With PBEsol, we obtain for the Cu₅Mo (110) surface in P4/mmm, #123 (5.4 Å film) (remark: doubtful) a N(E) within ~0.2 eV of E_F of 0.726 states/eV per atom. Calculations on the Al₅NiPt₂Ru₂ (110) surface in P4/mmm, #123 (6.4 Å film) with r²SCAN (remark: doubtful) yield a N(E) within ~0.2 eV of E_F of 0.392 states/eV per atom. Calculations on a (10-10) film of InPdTi (about 8 Å thick, with Ga for the outermost In) with HSE06 yield a N(E) within ~0.2 eV of E_F of 0.585 states/eV per atom. With optB88-vdW, we obtain for the Rh₃NbTi₂ (110) surface in P4/mmm, #123 (6.2 Å film) a N(E) within ~0.2 eV of E_F of 0.904 states/eV per atom. Calculations on the GaCuHf₄ (101) surface in P4/mcc, #124 (4.0 Å film) with PBEsol yield a N(E) within ~0.2 eV of E_F of 1.133 states/eV per atom. Calculations on the RhGdSi (110) surface in Pnma, #62 (7.3 Å film) with PBEsol yield a N(E) within ~0.2 eV of E_F of 0.871 states/eV per atom, a spin polarization near the Fermi level of -4.92 % and a highest spin magnetic moment among all atomic sites of 7.003 μ_B. With HSE12s, we obtain for the Sn₂Pd₆Sc (101̄0) surface in P6̄2m, #189 (19.4 Å film) a N(E) within ~0.2 eV of E_F of 0.246 states/eV per atom. Calculations on the Ru₃Nb₂Y (110) surface in P4/mmm, #123 (4.4 Å film) with r²SCAN yield a N(E) within ~0.2 eV of E_F of 0.693 states/eV per atom.